Task: estimate the r²SCAN result for WV (Pm-3m, cubic).
Answer: bulk modulus 259 GPa

Experimentally, V3Si (Pm-3n) has a bulk modulus of 176.37 GPa (298 K, adiabatic).
Task: estimate the PET-OMat-S (machine-learned potential) result for A15 V3Si (Pm-3n).
Answer: bulk modulus 173 GPa

Task: estimate the PET-OMat-S (machine-learned potential) result for In3CuAg4 (P3m1, trigonal).
Answer: bulk modulus 63 GPa

Task: estimate the PBEsol result for Cr2Ca3O7 (I4/mmm, tetragonal) (remark: not the ground state).
Answer: bulk modulus 172 GPa

Task: estimate the SevenNet-0 (machine-learned potential) result for Cu4AgIr2 (R3m, rhombohedral).
Answer: bulk modulus 157 GPa

Task: estimate the HSE06 result for OsTa4 (I4/m, tetragonal).
Answer: bulk modulus 246 GPa

Q: What does r²SCAN+D3(BJ) give for VBaI4 (P2/m, monoclinic)?
A: The bulk modulus is 14 GPa.

Q: What does PBEsol give for V2SrO4 (Cmcm, orthorhombic)?
A: The bulk modulus is 122 GPa.

Q: What does MACE-MPA-0 (machine-learned potential) give for In3P2Sb (I4/mmm, tetragonal)?
A: The bulk modulus is 62 GPa.

Task: estimate the MACE-MPA-0 (machine-learned potential) result for GaAu3 (Immm, orthorhombic) (remark: doubtful: it relaxed to a cell whose proportions differ from the given one's by over 8%).
Answer: bulk modulus 111 GPa

Q: What does PET-OMat-S (machine-learned potential) give for CuNb3 (Pm-3n, cubic)?
A: The bulk modulus is 159 GPa.

Q: What does PET-OMat-S (machine-learned potential) give for CoFe3Ni4 (P4/mmm)?
A: The bulk modulus is 175 GPa.

Q: What does vdW-DF3-opt1 give for InCs2H5 (P4/mmm, tetragonal)?
A: The bulk modulus is 18 GPa.

Q: What does PBEsol give for RuTa3 (Pm-3n, cubic)?
A: The bulk modulus is 249 GPa.

Task: estimate the PET-OMat-S (machine-learned potential) result for HgMg2S2Te (Cmc2_1, orthorhombic).
Answer: bulk modulus 45 GPa

Task: estimate the r²SCAN result for MnAuNiAl (Pmmm) (remark: not the ground state; doubtful: it relaxed to a cell whose proportions differ from the given one's by over 8%).
Answer: bulk modulus 142 GPa

Task: estimate the PBEsol result for PdPt2LaCa2Ge3 (Amm2, orthorhombic) (in the unit cell of Ca2LaPt2PdSn3).
Answer: bulk modulus 45 GPa

Task: estimate the SevenNet-0 (machine-learned potential) result for Ru5MoSi4 (P4/mmm, tetragonal).
Answer: bulk modulus 276 GPa

Q: What does MACE-MPA-0 (machine-learned potential) give for MoCrNb4B4 (P4/m, tetragonal) (in the unit cell of Nb4CrCuB4)?
A: The bulk modulus is 366 GPa.

Task: estimate the MACE-MPA-0 (machine-learned potential) result for Hg2Au2Ca3Sb4 (P-3m1, trigonal).
Answer: bulk modulus 42 GPa

Task: estimate the MACE-MPA-0 (machine-learned potential) result for CuAgSe2 (P2_1/c, monoclinic).
Answer: bulk modulus 35 GPa

Task: estimate the MACE-MPA-0 (machine-learned potential) result for Zn2CdMgO4 (I-4m2, tetragonal).
Answer: bulk modulus 148 GPa

Task: estimate the MACE-MPA-0 (machine-learned potential) result for Sn3ZrLu4O14 (R-3m, rhombohedral).
Answer: bulk modulus 194 GPa

Q: What does MACE-MPA-0 (machine-learned potential) give for Ge3SnSeTe3 (R3m, rhombohedral)?
A: The bulk modulus is 31 GPa.